{"compound": "fluorite CdF2", "space_group": "Fm-3m", "system": "(111) surface, 12.5 Å film", "method": "revTPSS", "electron affinity [eV]": 4.84, "lab value": "CdF2 (fluorite, Fm-3m): electron affinity 4 eV (single crystal, photoemission yield)"}
{"compound": "ScSbSe2Te", "space_group": "R3m", "system": "two-dimensional (2D) nanosheet, 2-layer", "method": "optB88-vdW", "remark": "doubtful", "electron affinity [eV]": 6.11}
{"compound": "Sb2S3", "system": "sheet", "method": "LDA", "electron affinity [eV]": 4.38}
{"compound": "gallium aluminum arsenide (GaAl2As3)", "space_group": "I-4m2", "system": "(100) slab, t_film = 6.1 Å", "method": "HSE06@PBE", "electron affinity [eV]": 4.69}
{"compound": "rutile GeO2", "space_group": "P42/mnm", "system": "(101) surface, 12.1 Å film", "method": "GGA-PBEsol", "electron affinity [eV]": 5.62}
{"compound": "wurtzite AlN", "space_group": "P63mc", "system": "(10-10) surface, 8.1 Å film", "method": "TPSS", "electron affinity [eV]": 2.91, "lab value": "AlN (P63mc): electron affinity 1.9 eV"}
{"compound": "indium gallium sulfide (InGaS2)", "space_group": "R3m", "system": "two-dimensional (2D) nanosheet, 1L", "method": "HSE06@PBE", "remark": "doubtful", "electron affinity [eV]": 4.22}
{"compound": "In2BSb3", "space_group": "Imm2", "system": "(100) slab, t_film = 4.2 Å", "method": "r²SCAN", "electron affinity [eV]": 3.85}
{"compound": "BP", "system": "Si_B in a sheet, site fraction 1/16", "method": "HSE06", "electron affinity [eV]": 4.40}
{"compound": "SnGeSe2", "system": "two-dimensional (2D) nanosheet", "method": "GGA-PBE", "remark": "doubtful", "electron affinity [eV]": 3.97}
{"compound": "wurtzite MgO", "space_group": "P63mc", "system": "(10-10) slab, t_film = 11.4 Å", "method": "LDA", "electron affinity [eV]": 2.92, "lab value": "MgO (Fm-3m): electron affinity 1 eV"}
{"compound": "PdSeS", "space_group": "Pca21", "system": "(100) surface, 11.7 Å film", "method": "r²SCAN", "electron affinity [eV]": 4.65}
{"compound": "Hf2Zr2P4I3Cl", "system": "two-dimensional (2D) nanosheet", "method": "r²SCAN", "remark": "doubtful", "electron affinity [eV]": 4.32}
{"compound": "Ga2AlP2Sb", "space_group": "P3m1", "system": "(11-20) slab, t_film = 8.1 Å", "method": "rSCAN", "electron affinity [eV]": 4.13}
{"compound": "lead bromide (PbBr2)", "space_group": "Cmce", "system": "two-dimensional (2D) nanosheet, 1L", "method": "LDA", "electron affinity [eV]": 4.60}
{"compound": "silver gold sulfide (Ag3AuS2)", "space_group": "R32", "system": "(0001) slab, t_film = 5.5 Å", "method": "HSE06@PBE", "electron affinity [eV]": 4.43}
{"compound": "indium gallium aluminum arsenide (In2GaAlAs4)", "space_group": "Cm", "system": "(010) slab, t_film = 4.2 Å", "method": "HSE06@PBE", "electron affinity [eV]": 3.39}
{"compound": "rutile SnO2", "space_group": "P42/mnm", "system": "(100) surface, 12.1 Å film", "method": "HSE06@PBE", "electron affinity [eV]": 6.30, "lab value": "SnO2 (P42/mnm): electron affinity 4.3 eV"}
{"compound": "GeSb2Se2Te2", "space_group": "R3m", "system": "sheet, 1 layer", "method": "rev-vdW-DF2", "remark": "doubtful", "electron affinity [eV]": 5.50}
{"compound": "In3Se2S", "space_group": "Cm", "system": "two-dimensional (2D) nanosheet, 1L", "method": "r2SCAN+D3(BJ)", "remark": "doubtful", "electron affinity [eV]": 4.29}
{"compound": "InBPAs", "space_group": "P3m1", "system": "(11-20) slab, t_film = 3.7 Å", "method": "revPBE", "electron affinity [eV]": 4.00}
{"compound": "SrMg2CO", "system": "film, in (11-20) orientation,, thickness t ≈ 8 Å (ordered-cell indices), Ba substitution at the outermost Sr sites", "method": "HSE06", "remark": "doubtful: the step to a band edge, which was taken from another method's bands, may not hold here", "electron affinity [eV]": 2.61}
{"compound": "β-Si3N4", "system": "(0001) slab, t_film = 7.3 Å", "method": "PBE+D3", "electron affinity [eV]": 3.97, "lab value": "Si3N4 (amorphous): electron affinity 2 eV"}
{"compound": "SnPtS2Se2", "space_group": "C2/m", "system": "sheet, 2 layers", "method": "PBE+D3(BJ)", "electron affinity [eV]": 4.85}